DFT results

Calculations on Ti2SiPb [P-6m2] (-1% biaxial strain in the (0001) plane) with DFT-PBEsol yield an electronic density of states near the Fermi level (within about 0.2 eV) of 0.728 states/eV per atom, an elastic strain energy of 1.721 meV per atom and a mean biaxial stress (tension positive) of -1.089 GPa.

With DFT-PBE, we obtain for KCrH₃ [Pm3̄m] a magnetization M of 0.80 μB per atom.